Nb3Pt(100) (Pm-3n) covered by FeNi3(100) (Pm-3m) by r²SCAN+rVV10 → interface separation energy 5.02 J/m², shortest interfacial contact distance 2.48 angstrom, ΔΦ (FeNi3 relative to Nb3Pt) 0.230 eV
Mg4Te3Se [P-4m2] by HSE06 → minimum vertical separation between the two lowest conduction bands near the CBM (HSE06, up to 5 eV) 0.65 eV
AlxGa1−xAs (x = 0.4375)/Cd0.625Mg0.375S0.5625Se0.4375 heterostructure (substrate: In0.6875Al0.3125P(110)) by HSE06 + SOC (remark: this method failed a lab check: barrier for electrons) → electron barrier from Al0.4375Ga0.5625As into Cd0.625Mg0.375S0.5625Se0.4375 -0.513 eV
SrCO3(001) (Pnma) contacted by Ta3B2(100) (P4/mbm) by r²SCAN+rVV10 with HSE06 band edges (remark: this method failed a lab check: a barrier's change between two metals on one substrate) → ΦBn 1.49 eV, ΦBp 4.92 eV
CuSbS2(001) (Pnma) on BaO(100) (Fm-3m) by r²SCAN+rVV10 with HSE06 band edges → hole barrier from CuSbS2 into BaO -0.105 eV, electron barrier from BaO into CuSbS2 -1.69 eV
Ge(110) (Fd-3m) covered by Rb2PtCl6(110) (Fm-3m), lattice match 2 by r²SCAN+rVV10 → interface separation energy 0.529 J/m², shortest interfacial contact distance 2.24 angstrom, interface dipole potential step ΔV 1.40 eV
Ge(100) (Fd-3m) on RbCl(100) (Fm-3m) by r²SCAN+rVV10 with HSE06 band edges → hole barrier from Ge into RbCl 3.68 eV, electron barrier from RbCl into Ge -1.95 eV
SiO2 covered by Ni3Hf by r²SCAN with HSE06 band edges (remark: a learned potential made the glass; doubtful) → ΦBp 5.06 eV
ZrO2(100) (P42/nmc) covered by AuSn(0001) (P63/mmc), lattice match 4 by r²SCAN+rVV10 → shortest interfacial contact distance 2.16 angstrom, interface dipole potential step ΔV 1.09 eV
Bi2TeS2 [No. 160] by HSE06 → calculated electronic band gap 1.21 eV
YF3(010) (Pnma) covered by PtSb(10-11) (P63/mmc) by r²SCAN+rVV10 (remark: this method failed a lab check: work of separation) → interface separation energy 0.361 J/m²
Pm-3m TbMg(100) on I-42d CaGeN2(001) by r²SCAN+rVV10 (remark: this method failed a lab check: work of separation) → interface separation energy 3.34 J/m²
WS2(0001) (P63/mmc) covered by La2Si2O7(011) (P21/c) by r²SCAN+rVV10 → interface separation energy 0.339 J/m², shortest interfacial contact distance 3.11 angstrom, interface dipole potential step ΔV -0.463 eV
2D heterostructure MoTe2/MoxW1−xTe2 (x = 0.75) by r²SCAN+rVV10 → Eb 17.0 meV/Å², interlayer distance 3.89 angstrom, potential step due to the interface dipole -0.0263 eV
AgCl(110) (Fm-3m) covered by La2O3(110) (Ia-3) by r²SCAN+rVV10 → interface separation energy 1.11 J/m², shortest interfacial contact distance 2.16 angstrom, interface dipole potential step ΔV -2.92 eV
Fm-3m Tl2PtCl6(100) on P21/c La2SiO5(010) by r²SCAN+rVV10 with HSE06 band edges → hole barrier from Tl2PtCl6 into La2SiO5 -0.0360 eV, electron barrier from La2SiO5 into Tl2PtCl6 -3.72 eV
AgSbF6(100) (Ia-3) covered by VTc(100) (Pm-3m) by r²SCAN+rVV10 (remark: this method failed a lab check: work of separation) → interface separation energy 4.09 J/m²
ZrO2(101) (P42/nmc) covered by PtSe2(0001) (P-3m1) by r²SCAN+rVV10 → shortest interfacial contact distance 3.00 angstrom, interface dipole potential step ΔV -0.451 eV
Sm2O2S(0001) (P-3m1) covered by C(111) (Fd-3m) by r²SCAN+rVV10 → shortest interfacial contact distance 1.46 angstrom
2D heterostructure PtSeS/SnS by r²SCAN+rVV10 with HSE06 band edges (remark: this method failed a lab check: barrier for holes) → hole barrier from SnS into PtSeS 1.12 eV
HfO2(111) (Fm-3m) on HfS2(0001) (P-3m1), lattice match 2 by r²SCAN+rVV10 with HSE06 band edges → hole barrier from HfO2 into HfS2 -0.905 eV, electron barrier from HfS2 into HfO2 2.68 eV
P42/mnm IrO2(100) on Fd-3m MgAl2O4(110) by r²SCAN+rVV10 (remark: this method failed a lab check: work of separation) → interface separation energy 2.49 J/m²
HfSiO4(100) (I41/amd) covered by ZrSe2(0001) (P-3m1) by r²SCAN+rVV10 → interface separation energy 0.303 J/m², shortest interfacial contact distance 3.10 angstrom, interface dipole potential step ΔV 0.0105 eV
ZnO(0001)A (P63mc) covered by Na2O(111) (Fm-3m) by r²SCAN+rVV10 → interface separation energy 1.38 J/m², shortest interfacial contact distance 2.06 angstrom, interface dipole potential step ΔV -2.54 eV